Computed values

r2SCAN meta-GGA gives tetragonal YCoNiB$_2$ (space group I$\bar{4}$m2) a ρ(300 K) of 17 μΩ-cm. rVV10 predicts that rhombohedral Ge$_3$Te$_4$ (space group R$\bar{3}$m) has a lowest q = 0 optical phonon frequency ν$_{opt}$ (minus sign if imaginary) of 17.99 cm^-1.